Calculated properties

crystal, case, functional, remark, result
"SiOCH, modeled as methylated amorphous SiO2 with 2.8 Si-CH3 and 1.4 OH per nm²", "hydridodimethylaluminium adsorbed on a full inhibitor layer of (dimethylamino)trimethylsilane (bound by SiMe3(NMe2) + H* → SiC3H9* + C2H7N; 0.7 per nm²), 1.45 nm² periodic slab, gas held at 10 Pa", transition-state theory on rev-vdW-DF2//r2SCAN+rVV10, not checked against measurements; one patch of a glass that a learned potential made; the slab may have a lower form; with estimated vibrations, "lg θ_eq for molecular adsorption at 250 °C, with no reactions considered -7.6"
"Mo(110)-(2×1)-O (0.5 ML, threefold hollow sites)", "reaction Ru(tmm)(CO)3 → Ru(tmm)(CO)2* + CO* (Ru(tmm)(CO)3 = tricarbonyl(trimethylenemethane)ruthenium), surface cell area 1.12 nm²", r2SCAN+rVV10, "this method missed its lab check on barriers; a lower, reacted state exists", activation energy E_a referenced to the adsorbed state 0.55 eV
"Ge(100)-2×1:H, with a single H on every dimer atom", "SiHCl3 adsorbed, surface cell area 1.28 nm²", rev-vdW-DF2//r2SCAN+rVV10, not checked against measurements, non-dissociative adsorption energy (negative if bound) -0.27 eV
Ru(0001) (clean surface), "reaction C7H18NSi* + H2O → SiMe3(NEt2) + OH* at a full inhibitor layer of (diethylamino)trimethylsilane (bound by SiMe3(NEt2) → SiC7H18N* + ½ H2; 1.9 per nm²), 1.57 nm² periodic slab, gas held at 10 Pa", transition-state theory on r2SCAN+rVV10, this method missed its lab check on layers' densities and losses; other bonds change too, "Arrhenius activation energy for desorption of the gaseous product at 250 °C 1.06 eV; lg(A/s⁻¹), desorption of the gaseous product, T = 250 °C 17.6; log10 of the first-order rate constant for desorption of the gaseous product in s⁻¹ at 250 °C 7.4"
clean TiN(100), "reaction Co(CO)3(NO) → O* + C3CoNO3* at a full inhibitor layer of aniline (bound by aniline → C6H6N* + ½ H2; 4.5 per nm²), surface cell area 1.78 nm²", r2SCAN+rVV10, not checked against measurements, "energy of the transition state with respect to the separated reactants 1.70 eV; activation energy E_a referenced to the adsorbed state 2.01 eV; inhibitor-induced shift in transition-state energy (inhibited minus uninhibited surface, each at its best site) 3.65 eV; reaction energy before product desorption, relative to the separated reactants -0.38 eV"
Cu(111) (clean surface), "reaction RuO4 → RuO3* + O* at a full inhibitor layer of butyltrihydroxysilane (bound by Si(nBu)(OH)3 → SiC4H11O3* + ½ H2; 5.4 per nm²), 1.48 nm² periodic slab, gas held at 10 Pa", transition-state theory on optB88-vdW//r2SCAN+rVV10, "not checked against measurements; a higher saddle may lie on the way; from a constrained structure, not a true saddle; the inhibitors move aside, over an unknown barrier; the reference layer relaxed to a lower form; with estimated vibrations", "log10 k_fwd (k_fwd in s⁻¹, adsorbed reactant) at 250 °C -17.6"
product state of O-H* + Mo(C6H6)2 → O-Mo(C6H6)(C6H6·H)* on amorphous Ta2O5 with 4.7 OH per nm², "reaction Mo(C6H6)(C6H6·H)* + H2 → Mo(C6H6·H)(H2)* + C6H6 (with the co-reactant's H-H bond parted), 1.27 nm² periodic slab, gas held at 10 Pa", transition-state theory on rev-vdW-DF2//r2SCAN+rVV10, "not checked against measurements; a lower path may exist; from a constrained structure, not a true saddle; one patch of a glass that a learned potential made; the slab has a lower form; with estimated vibrations", "log10(r_net / s⁻¹) per site at 150 °C, competing reactions neglected -8.9; log10(r_net / s⁻¹) per site at 250 °C, competing reactions neglected -6.4; log10(r_net / s⁻¹) per site at 350 °C, competing reactions neglected -4.8; log10(r_net / s⁻¹) per site at 450 °C, competing reactions neglected -3.5"
amorphous WO3 with 4.1 OH per nm² (a model of tungsten's native oxide), "(1-ethyl-1,4-cyclohexadiene)(ethylbenzene)ruthenium adsorbed, 1.46 nm² cell", transition-state theory on r2SCAN+rVV10, not checked against measurements; an electron probably moves on adsorption; crowded by its periodic images; one patch of a glass that a learned potential made; the adsorbed molecule is an ion, "activation energy of non-dissociative desorption at 250 °C (Arrhenius) 1.09 eV; lg(A/s⁻¹) for desorption of the undissociated molecule, T = 250 °C 17.9; log10 of the rate coefficient for molecular desorption in s⁻¹ at 150 °C 4.8; log10 of the rate coefficient for molecular desorption in s⁻¹ at 250 °C 7.4; log10 of the rate coefficient for molecular desorption in s⁻¹ at 350 °C 9.0; log10 of the rate coefficient for molecular desorption in s⁻¹ at 450 °C 10.2"
W(110) (clean surface), "H2O adsorbed on a full inhibitor layer of butanethiol (bound by BuSH → C4H9S* + ½ H2; 6.1 per nm²), surface cell area 1.48 nm²", r2SCAN+rVV10, includes a rearrangement of the surface, nearest-neighbour distance from the molecule's O to surface W 2.35 Å; nearest-neighbour distance from the molecule's H to surface S 2.35 Å; net molecular charge in the adsorbed state (Bader partitioning) -0.04 e
"amorphous Si2N2O with 1.7 NH2, 3.4 OH and 3.4 NH per nm²", "reaction O-H* + Ru(PhEt)(Et-chd) → O-Ru(Et-chd)(PhEt·H)* (Ru(PhEt)(Et-chd) = (1-ethyl-1,4-cyclohexadiene)(ethylbenzene)ruthenium), 1.18 nm² cell, gas at 10 Pa", transition-state theory on optB88-vdW//r2SCAN+rVV10, "r2SCAN+rVV10 missed its lab check on sticking probabilities; a higher saddle may lie on the way; a lower path may exist; an unconfirmed saddle; crowded by its periodic images; from a constrained structure, not a true saddle; its edge-sharing tetrahedra may be unusually reactive; one patch of a glass that a learned potential made; the product can fall back, so it assumes a further step that takes 1 s; the slab has a lower form; with estimated vibrations", "log10(r_net / s⁻¹) per site at 150 °C, competing reactions neglected -16.0; log10(r_net / s⁻¹) per site at 250 °C, competing reactions neglected -16.0; log10(r_net / s⁻¹) per site at 350 °C, competing reactions neglected -16.1; log10(r_net / s⁻¹) per site at 450 °C, competing reactions neglected -16.1"
clean NiAl(110), "reaction Ru(EtCp)2 → C14H17Ru* + H* (by C-H scission; Ru(EtCp)2 = bis(ethylcyclopentadienyl)ruthenium) at a full inhibitor layer of aniline (bound by aniline → C6H6N* + ½ H2; 4.3 per nm²), less one molecule per cell,, 0.92 nm² periodic slab, gas held at 10 Pa", transition-state theory on optB88-vdW//r2SCAN+rVV10, not checked against measurements; crowded by its periodic images; with estimated vibrations, "Arrhenius activation energy of the surface reaction starting from the adsorbed state at 250 °C 1.84 eV; log10 k_fwd (k_fwd in s⁻¹, adsorbed reactant) at 250 °C -3.7"
a-HfO2 with a surface OH coverage of 6.7 per nm², "reaction O-H* + SiMe2(C2H4CF3)(NMe2) → O-SiMe2(C2H4CF3)* + HNMe2 (SiMe2(C2H4CF3)(NMe2) = (dimethylamino)dimethyl(3,3,3-trifluoropropyl)silane), 1.19 nm² periodic slab, gas held at 10 Pa", transition-state theory on rev-vdW-DF2//r2SCAN+rVV10, this method missed its lab check on sticking probabilities; a higher saddle may lie on the way; an upper limit; one patch of a glass that a learned potential made, "Arrhenius activation energy of the surface reaction starting from the adsorbed state at 250 °C 0.83 eV; log10 k_fwd (k_fwd in s⁻¹, adsorbed reactant) at 250 °C 4.2; log10 of the probability of reaction per gas-surface collision at 250 °C -7.2"
Rh(111) (clean surface), "tetrakis(dimethylamido)hafnium adsorbed, surface cell area 0.99 nm²", transition-state theory on optB88-vdW//r2SCAN+rVV10, not checked against measurements; crowded by its periodic images; its electronic state is in doubt; r2SCAN+rVV10's magnetism here may be an artefact, activation energy of non-dissociative desorption at 250 °C (Arrhenius) 3.29 eV; log10 of the rate coefficient for molecular desorption in s⁻¹ at 150 °C -15.6; log10 of the rate coefficient for molecular desorption in s⁻¹ at 250 °C -8.1; log10 of the rate coefficient for molecular desorption in s⁻¹ at 350 °C -3.0; log10 of the rate coefficient for molecular desorption in s⁻¹ at 450 °C 0.6
a-Al2O3 with a surface OH coverage of 7.2 per nm², "reaction O-H* + InMe3 → O-InMe2* + CH4 (InMe3 = trimethylindium) at a full inhibitor layer of (dimethylamino)trimethylsilane (bound by SiMe3(NMe2) + H* → SiC3H9* + C2H7N; 2.7 per nm²), 1.11 nm² periodic slab, gas held at 10 Pa", transition-state theory on r2SCAN+rVV10, "not checked against measurements; from a constrained structure, not a true saddle; one patch of a glass that a learned potential made; the slab has a lower form; with estimated vibrations", "Arrhenius activation energy of the surface reaction starting from the adsorbed state at 250 °C 0.86 eV; base-10 logarithm of the Arrhenius A factor for reaction from the adsorbed precursor state in s⁻¹ at 250 °C 11.3; log10 k_fwd (k_fwd in s⁻¹, adsorbed reactant) at 250 °C 3.1; lg(k_rev/s⁻¹), T = 250 °C -10.6; log10 of the probability of reaction per gas-surface collision at 250 °C -7.6"
wurtzite-phase ZnO(0001) hydroxylated to a coverage of 5.6 bridge-bonded OH per nm², "reaction HfCl4 → HfCl3* + Cl* at a full inhibitor layer of butanethiol (bound by BuSH + OH* → C4H9S* + H2O; 5.5 per nm²), less one molecule per cell,, 1.44 nm² periodic slab, gas held at 10 Pa", transition-state theory on rev-vdW-DF2//r2SCAN+rVV10, "not checked against measurements; from a constrained structure, not a true saddle; in the adsorbed product the ligand only bridges to the surface; other bonds change too; the polar slab has an unscreened field; the top may be a constrained point on the way into the layer; the top of the way in, as none of the reaction's own was located; with estimated vibrations", "log10(r_net / s⁻¹) per site at 150 °C, competing reactions neglected -10.2; log10(r_net / s⁻¹) per site at 250 °C, competing reactions neglected -8.4; log10(r_net / s⁻¹) per site at 350 °C, competing reactions neglected -7.3"
"disordered RuO2 layer on Ru(0001), with 3.8 OH per nm² (a model of ruthenium's native oxide)", "reaction MoCl5 → MoCl4* + Cl* at a full inhibitor layer of butanethiol (bound by BuSH + OH* → C4H9S* + H2O; 3.8 per nm²), less one molecule per cell,, 1.57 nm² cell, gas at 10 Pa", transition-state theory on optB88-vdW//r2SCAN+rVV10, "not checked against measurements; from a constrained structure, not a true saddle; its electronic state is in doubt; one patch of a glass that a learned potential made; the adsorbed precursor is ionized, so this holds only at about one per cell; the reference layer relaxed to a lower form; the top may be a constrained point on the way into the layer; with estimated vibrations", "log10 k_fwd (k_fwd in s⁻¹, adsorbed reactant) at 400 °C 9.5"
amorphous MoO3 with 4.1 OH per nm² (a model of molybdenum's native oxide), "reaction Mo(MeCp)(CO)2(NO) → Mo(MeCp)(CO)(NO)* + CO (Mo(MeCp)(CO)2(NO) = dicarbonyl(methylcyclopentadienyl)(nitrosyl)molybdenum), 1.46 nm² cell, gas at 10 Pa", transition-state theory on optB88-vdW//r2SCAN+rVV10, "r2SCAN+rVV10 missed its lab check on sticking probabilities; an upper limit; from a constrained structure, not a true saddle; one patch of a glass that a learned potential made; other bonds change too; with estimated vibrations", "log10(r_net / s⁻¹) per site at 150 °C, competing reactions neglected 2.1; log10(r_net / s⁻¹) per site at 250 °C, competing reactions neglected 2.2; log10(r_net / s⁻¹) per site at 350 °C, competing reactions neglected 2.0; log10(r_net / s⁻¹) per site at 450 °C, competing reactions neglected 1.8"
hydroxylated m-ZrO2(-111) with 4.5 bridging OH/nm², "reaction O-[C3H9Si]* + MoO2Cl2 → O-MoO2Cl* + [C3H9Si]Cl at a full inhibitor layer of (dimethylamino)trimethylsilane (bound by SiMe3(NMe2) + H* → SiC3H9* + C2H7N; 3.0 per nm²), 1.33 nm² periodic slab, gas held at 10 Pa", transition-state theory on optB88-vdW//r2SCAN+rVV10, "not checked against measurements; from a constrained structure, not a true saddle; the top may be a constrained point on the way into the layer; with estimated vibrations", "log10(r_net / s⁻¹) per site at 250 °C, competing reactions neglected -9.1; log10(r_net / s⁻¹) per site at 400 °C, competing reactions neglected -7.5; log10(r_net / s⁻¹) per site at 550 °C, competing reactions neglected -6.5"
"Si(100)-(2×1), with one NH2 and one H on each dimer, and every NH2 on the same side of the row", "reaction [C4H9S]* + Hf(NMe2)4 → NMe2* + [C4H9S]Hf(NMe2)3 (Hf(NMe2)4 = tetrakis(dimethylamido)hafnium) at a full inhibitor layer of butanethiol (bound by BuSH + NH2* → C4H9S* + NH3; 3.4 per nm²), less one molecule per cell,, 1.18 nm² cell", HSE06-D3(BJ)//r2SCAN+rVV10, not checked against measurements, "reaction energy before product desorption, relative to the separated reactants -0.87 eV"
a-TiO2 with a surface OH coverage of 4.1 per nm², "reaction O-H* + Mo(C6H6)2 → O-Mo(C6H6)(C6H6·H)*, surface cell area 1.46 nm²", r2SCAN+rVV10, one patch of a glass that a learned potential made, "length of the H-C bond created by the reaction, measured in the product 1.09 Å; length of the Mo-O bond created by the reaction, measured in the product 2.09 Å"
uncovered WC(0001) terminated by W, "reaction [C6H5N]H* + HfCl4 → [C6H5N]HfCl3* + HCl at a full inhibitor layer of aniline (bound by aniline → C6H6N* + ½ H2; 3.4 per nm²), 0.88 nm² periodic slab, gas held at 10 Pa", transition-state theory on optB88-vdW//r2SCAN+rVV10, "not checked against measurements; from a constrained structure, not a true saddle; the layer has a lower form; the products lie above the transition state; with estimated vibrations", "log10 k_fwd (k_fwd in s⁻¹, adsorbed reactant) at 250 °C 1.0"
"clean c-TaN(100), distorted", "reaction RuCpEt(CO)2 → RuC9H10O2* (in which its C bonds to the surface's N; RuCpEt(CO)2 = dicarbonyl(cyclopentadienyl)(ethyl)ruthenium), surface cell area 1.54 nm²", r2SCAN+rVV10, not checked against measurements; a structure isn't fully relaxed; the ideal slab's distortion is peculiar to this cell, "reaction energy with the products still adsorbed and the surface annealed, referenced to the separated reactants -2.90 eV"
H-terminated Si0.5Ge0.5(100)-(2×1) (one H per dimer atom), "reaction Si-H* + MoCl5 → Si-Cl* + MoHCl4, surface cell area 1.22 nm²", rev-vdW-DF2//r2SCAN+rVV10, not checked against measurements; one random arrangement of the alloy, "reaction energy before product desorption, relative to the separated reactants -0.68 eV; overall energy change of reaction from isolated reactants to isolated products -0.16 eV; energy of desorption of the volatile product 0.53 eV"
"bare Ru(0001) versus hydroxylated rutile SnO2(110), with 4.7 terminal OH and 4.7 bridging OH per nm²", "initial uptake of RuO4 with no inhibitor, precursor pressure of 10 Pa", transition-state theory on r2SCAN+rVV10 (no better than guessing on published processes), "this method missed its lab check on sticking probabilities; first steps on ideal surfaces, not a film's selectivity; the limits are for a further step that takes 1 s or no time; this approach missed its lab check on selectivity; uptake on Ru(0001) may be too high", "lower bound on log10 of the ratio of uptake rates, Ru(0001) to SnO2, at 150 °C 11.4; lower bound on log10 of the ratio of uptake rates, Ru(0001) to SnO2, at 250 °C 10.1; lower bound on log10 of the ratio of uptake rates, Ru(0001) to SnO2, at 350 °C 9.1; upper limit of the common logarithm of the uptake rate on Ru(0001) divided by that on SnO2, 150 °C 24.2; upper limit of the common logarithm of the uptake rate on Ru(0001) divided by that on SnO2, 250 °C 22.8; upper limit of the common logarithm of the uptake rate on Ru(0001) divided by that on SnO2, 350 °C 21.9"